First-principles data

DD-r²SCANH predicts that HfSnO4 (Cmmm) (+1% biaxial strain in the (001) plane, other dimensions held) has a theoretical direct band gap of 4.863 eV.
PET-OMat-S (machine-learned potential) gives Ga3PSb2 (Imm2) an atomic volume of 26.6 Å^3/atom.